{"formula": "InGaZnO4 in the amorphous phase", "case": "O atom (bonded to 1 In, 1 Ga and 1 Zn; to 2 In, 1 Ga and 1 Zn without the defect; 2.95 Å from the defect) at an O vacancy (charge 0; the missing O was bonded to 2 In and 2 Zn; nearest metals In at 1.4 Å, Zn at 1.8 Å, In at 2.4 Å, Zn at 2.8 Å and In at 3.8 Å)", "xc": "r²SCAN", "remark": "not checked against measurements; a learned potential made the glass; with the core hole its sign may differ", "initial-state oxygen 1s core-electron binding energy minus its mean value in the film without defects [eV]": -0.55, "ΔE_B(O 1s, initial state) with respect to the same site in the defect-free cell [eV]": -0.56}